First-principles data

* 3C-silicon carbide, silicon-site silver (Ag_Si), neutral charge state, spin moment 3 μ_B, defect density 1×10²⁰ cm⁻³, within the RTA at 300 K: r²SCAN + T-matrix and Boltzmann transport (remark: this method missed its lab check; leaves out scattering by the defect's spin or reorientation; may not be converged in the phonon mesh) phonon frequency (below which 50% of the heat is carried) 2.6 THz, phonon mean free path (below which 50% of the heat is carried) 690 nm